Task: estimate the r²SCAN+rVV10 result for HfO2 with the monoclinic P21/c structure, Sr acceptors on 3.12% of the cation sublattice, O-site vacancies (1.56%) providing charge compensation (in-plane cell vectors of the polar phase's (001) plane scaled by +2% biaxial strain, own orientation of lowest energy, one special quasi-random Hf31SrO63 cell).
Answer: CN_eff(Sr) 5.7, d_mean(Sr), bond length 2.383 angstrom, CN_eff(Hf) 6.6, d_mean(Hf), bond length 2.121 angstrom, CN_eff(O) 3.4 and d_mean(O), bond length 2.125 angstrom

Task: estimate the ωB97M-V//ωB97X-D3(BJ) result for the gas-phase ion-pair formation e⁻ + SiMe2F(NHSiMe3) → SiMe2(NHSiMe3)⁺ + F⁻ + e⁻ (remark: not checked against measurements).
Answer: thermodynamic threshold energy at 0 K 8.96 eV

Task: estimate the r²SCAN+rVV10 result for a slab model of the orthorhombic Pca21 Hf0.5Zr0.5O2 (101) surface (free-standing, 8 cation layers) (polar axis c, Hf and Zr in alternate planes, with 1 × (O²⁻ added on the positive face and O²⁻ taken off on the negative face) per 37 Å² cell) (remark: not checked against measurements; it may have no barrier to the lower form; only metastable).
Answer: mean nearest-neighbor cation–anion distance in cation layer 1 from the polarization's positive face 2.082 angstrom, mean nearest-neighbor cation–anion distance in cation layer 2 from the polarization's positive face 2.133 angstrom, mean nearest-neighbor cation–anion distance in cation layer 3 from the polarization's positive face 2.157 angstrom, mean nearest-neighbor cation–anion distance in cation layer 4 from the polarization's positive face 2.160 angstrom, mean nearest-neighbor cation–anion distance in cation layer 5 from the polarization's positive face 2.136 angstrom and mean nearest-neighbor cation–anion distance in cation layer 6 from the polarization's positive face 2.132 angstrom

Q: What does RPBE//r²SCAN+rVV10 give for the reaction S(surface) + 2 H2O(g) → 2 O(surface) + H2S(g) + H2(g) on MoS2 monolayer after replacement of 0.7 S/nm² with 2 O per S (lateral cell area of 1.40 nm²) (remark: not checked against measurements)?
A: The avg. reaction energy, zero to current coverage is 3.00 eV.

Task: estimate the HSE06 hybrid DFT result for an O atom (bonded to 3 Al at 1.79 to 1.81 Å; 2.8 Å from the defect's centre; 1.5 Å into the amorphous Al2O3 from the interface) at an O vacancy with added N (charge -1; 0.1 Å into the amorphous InGaZnO4 from the interface) in a stack of amorphous Al2O3 on amorphous InGaZnO4 (remark: one small model of the interface; includes a wider rearrangement of the stack).
Answer: IAO partial charge on O in the ground state -0.90 e

Task: estimate the LAK on r²SCAN geometries result for an O atom (bonded to 2 In and 1 Ga; 3.05 Å from the defect) at an O vacancy (charge +2; the missing O was bonded to 2 In and 2 Zn; nearest metals Zn at 2.3 Å, In at 2.5 Å, Zn at 3.1 Å, Ga at 3.3 Å and In at 3.3 Å) in underdense amorphous InGaZnO4 of density 5.24 g/cm³ (remark: such values missed their lab check; a learned potential made the glass).
Answer: oxygen-17 quadrupolar coupling C_Q 4.97 MHz

Task: estimate the r²SCAN+rVV10 result for a Si atom (in C7H8OSi; bonded to O and C, and to 2 O of the surface) of the adsorbed product of the step O-H* + O-SiPh(OMe)2* → (O)2SiPh(OMe)* + MeOH (earlier: SiPh(OMe)3 binds at O-H and loses OMe as MeOH) on amorphous SiO2 surface at a coverage of 4.1 OH per nm² (areal coverage of 0.69 per square nanometer) (remark: one small patch, and a learned potential made the glass; the surface is metastable, as it has a lower form; the product may have lower forms).
Answer: Si–O bond length 1.63 angstrom, Si–C bond length 1.84 angstrom, d_min(Si_ads–O_surf) 1.63 angstrom, largest Si(adsorbate)–O(surface) bond distance 1.66 angstrom and z coordinate relative to the highest non-hydrogen atom of the slab without adsorbate 0.5 angstrom

Q: What does RPBE ΔSCF on r²SCAN+rVV10 geometries give for a surface Co atom (bonded to 9 Co, and to C of the adsorbate; level with the adsorbate-free surface's top heavy atom; one of 5 alike) beside reacted Pt(MeCp)Me3 (split into C7H10Pt (on Co) and 2 × CH3 (on Co)) on pristine cobalt (0001) substrate (areal coverage of 1.19 per square nanometer) (remark: its lab check passed, but had no case like this; other products may be lower; about the mean of a spin-split line)?
A: The Co 2p3/2 core-level shift with respect to the substrate line is -0.13 eV.